Calculated properties

With LDA on r2SCAN geometries, we obtain for glide by [0001] on the (10-10) slip plane of boron nitride (BN) (space group P63mc) (slip between atomic layers separated by 1.47 Å) (remark: not checked against measurements; the true top may lie between two points; the crystal came apart on this path, so it's no barrier to slip) a unstable stacking fault energy (relaxed only along the normal) of 8324 mJ/m².